Simulation summary

Compound	Space group	Theory	Remark	Alloy formation enthalpy from the R-3 parent compounds CaB2SnO6 and CaGa2SnO6 [meV per atom]
CaGaBSnO6	R3	HSE06	doubtful: the cell and its end members may not have kept one structure	131.1